pristine α-quartz SiO2(0001) reconstructed to close the surface with siloxane bridges, reaction Ta(NMe2)5 → Ta(NMe2)4* + NMe2* (dissociative adsorption), 1.44 nm² cell
functional: r2SCAN+rVV10
saddle-point distance R(Ta···O) of the bond formed in the reaction: 2.13 Å
saddle-point distance R(N···Si) of the bond formed in the reaction: 1.71 Å
TS bond length of the scissile Ta-N bond: 4.02 Å
TS bond length of the scissile O-Si bond: 2.33 Å